First-principles data

r2SCAN molecular dynamics gives the recoil ejection of Si(NH2) from the surface of β-phase Si3N4(10-10) functionalized with 4.5 NH2 nm⁻² and 4.5 NH nm⁻² (T = 0 K, supercell area 1.32 nm², outward normal recoil of the whole Si(NH2) species, with its Si atom 2.23 Å deeper than the topmost atom and 3 Si–N bonds to the surface) (remark: not checked against measurements) an outward kinetic energy left to the Si(NH2) once it has escaped (estimated after a recoil of 18.95 eV) of 1.87 eV.